Calculated properties

Pd₂TlSe₃ (P3̄m1, trigonal), substitutional Ir impurity at the Pd site (Ir_Pd) (6-fold site), 1 out of 12 by vdW-DF-C09 (remark: doubtful: it includes the strain energy of another functional's geometry) -> energy of substitution 0.56 eV
Mg₂InVO₆ (R3, rhombohedral), substitutional Hf impurity at the vanadium site (Hf_V), 1 out of 4 by rMS-RPBEl -> theoretical maximum bandgap in the neighbourhood of the Fermi energy 2.229 eV, theoretical E_gap (HOMO-LUMO) 0.000 eV
Nb₃V (Fm3̄m, cubic), (110) slab, slab thickness = 6.8 Å by optB88-vdW -> work function φ 4.29 eV
FeSeS (P2₁3, cubic), (001) slab, slab thickness = 5.5 Å by PBEsol -> electron affinity (EA) 4.61 eV
majindeite (Mg₂Mo₃O₈), substitutional Cd impurity at the Mg site (Cd_Mg) (6-fold site), 1 out of 4 by HSE06 (remark: doubtful: it includes the strain energy of another functional's geometry) -> energy of substitution 3.52 eV
InSn3Se4 (P4/mmm), neutral Se vacancy (next to 6 Sn), 32-atom cell by optPBE-vdW -> electronic density of states near the Fermi level (within about 0.4 eV) 0.250 states/eV per atom
Ta₂MoSi₂ (P4/mbm, tetragonal), (100) slab, slab thickness = 6.5 Å by r2SCAN -> electron affinity (EA) 4.43 eV
HfO2 (P42/nmc), (100) surface, 8.9 Å film by WC (remark: doubtful: it includes the strain energy of another functional's geometry) -> surface formation energy 1.61 J/m2
YZn₂Al₂ (I4/mmm, tetragonal), neutral antisite Y on the Al sublattice (Y_Al), 25-atom simulation cell, with respect to the elemental phases by r2SCAN -> formation energy 2.22 eV
NbVO₅ (P2₁/m, monoclinic), substitutional Ta impurity at the vanadium site (Ta_V), x_Ta = 12.5% by HSE06 -> cell parameter a 4.045 Å, b-axis length 3.706 Å, cell length c 12.30 Å, mean dopant-site bond length (CN = 5) 1.937 Å, volume change per atom 0.445 %
MoRu₆, thin (001)-oriented layer, ≈12-Å-thick layer, film plane {210} in the underlying cubic frame by PBEsol+DMFT -> theoretical electronic band gap 0.00 eV
Hf₄MnRh₃ (P4/mmm, tetragonal) by r2SCAN -> electronic density of states near the Fermi level (within about 0.4 eV) 0.609 states/eV per atom
ZrNb₂V₃Ir₂ (C2, monoclinic) by r2SCAN -> formation energy from the elements -0.46 eV per atom
Zr₃RuRh₂ (P4/mmm, tetragonal), neutral Zr-site vacancy (V_Zr) (next to 8 Rh), simulation box of 24 atoms by r2SCAN -> average outward relaxation of the first-neighbor shell around the defect 0.058 Å, maximum change in position of a host atom 0.193 Å
MgLaNO (Pmc2₁, orthorhombic), substitutional Al impurity at the Mg site (Al_Mg), 1 out of 8 by HSE06 (remark: doubtful: it includes the strain energy of another functional's geometry) -> energy of substitution -0.07 eV
VHf₂TaC₄ (R3̄m, rhombohedral), (112̄0) slab, slab thickness = 7.9 Å by HSE06 (remark: doubtful: it includes the strain energy of another functional's geometry) -> surface formation energy 3.42 J/m2
InSbF₆ (C2/m, monoclinic) by r2SCAN -> cell parameter a 10.03 Å, b-axis length 6.041 Å, cell length c 5.791 Å
Cd₄STe₃ (Pmm2, orthorhombic), substitutional Cl impurity at the S site (Cl_S), 1 out of 4 by r2SCAN -> energy of substitution 0.63 eV
Ir₄Pd₅ (I4/mmm, tetragonal) by PBEsol -> volume per atom 14.2 Å3/atom
Sr₂ZnO₃ (Immm, orthorhombic) by r²SCAN0 -> theoretical maximum bandgap in the neighbourhood of the Fermi energy 3.397 eV, theoretical E_gap (HOMO-LUMO) 3.397 eV
HfZrSn₂S₈ (C2/m, monoclinic), substitutional Br impurity at the S site (Br_S) (next to 1 Hf, 1 Sn and 1 Zr), 1 out of 32 by HSE06 -> energy of substitution -0.42 eV
Ti₆AlGaC (F4̄3m, cubic) by r2SCAN -> formation energy from the elements -0.50 eV per atom
Pt₂Ni₅Ga₂ (C2/m, monoclinic), (001) slab, slab thickness = 11.0 Å by HSE12s -> theoretical electronic band gap 0.00 eV
Sr₂O₅I (C2, monoclinic), (100) slab, slab thickness = 4.5 Å by r2SCAN -> theoretical electronic band gap 0.00 eV
CdHgS₂ (P3m1, trigonal), (112̄0) slab, slab thickness = 4.1 Å by HSE06 (remark: doubtful: it includes the strain energy of another functional's geometry) -> surface formation energy 0.22 J/m2
ScW (P4/nmm, tetragonal), (001) slab, slab thickness = 15.0 Å by SOGGA -> electronic density of states near the Fermi level (within about 0.2 eV) 0.806 states/eV per atom
Co₂ZrTi₂Ge₄ (C2/m, monoclinic) by r2SCAN -> formation energy from the elements -0.52 eV per atom
Al₄Ni (C2/m, monoclinic) by EAM (force field) -> volume per atom 15.2 Å3/atom
Au₄CuInSn₆ (R3, rhombohedral), neutral Sn-site vacancy (V_Sn) (site 1 of 2), 24-atom simulation cell, with respect to the elemental phases by r²SCAN+SOC (remark: doubtful: it includes the strain energy of another functional's geometry) -> formation energy 0.14 eV
Sr4STe3 (Cmmm) by PBEsol -> volume per atom 33.7 Å3/atom
CdHg6SeTe4S2 (Cm) by r2SCAN -> volume per atom 31.6 Å3/atom
Mn₂CoAl₂B₂ (Cmmm, orthorhombic), substitutional Fe impurity at the Co site (Fe_Co), 1 out of 5 by PBEsol -> electronic density of states near the Fermi level (within about 0.4 eV) 0.544 states/eV per atom, spin polarization around the Fermi energy 13.48 %, net spin magnetic moment per cell 3.786 μB, largest on-site spin moment 0.348 μB